Simulation summary

Compound  System  Functional  Remark  Shortest bond length Zn-O [Å]  Longest bond length Zn-O [Å]  Bond length Zn-O (to the adsorbate) [Å]
hydroxylated wurtzite ZnO(0001), with 5.6 bridging OH per nm²  surface Zn atom (bonded to 4 O, and to O of the adsorbate; 1.1 Å below the adsorbate-free surface's top heavy atom) beside adsorbed atomic O, coverage 0.92 per nm²  r²SCAN+rVV10  the slab has an unscreened polarization field; a bond of the surface opens  1.99  2.18  2.14